DFT results

Compound	Space group	Theory	E_mix (ref. SnC and GeC, both P63mc) [meV per atom]	Shear modulus (VRH average) [GPa]	E_VRH [GPa]	Maximum zone-centre vibrational frequency of the computational cell [cm⁻¹]	νH	Hardness (Vickers, empirical estimate) [GPa]
trigonal Sn5GeC6	P31m	LDA	16.38	115.1	276.2	684.5	0.199	17.39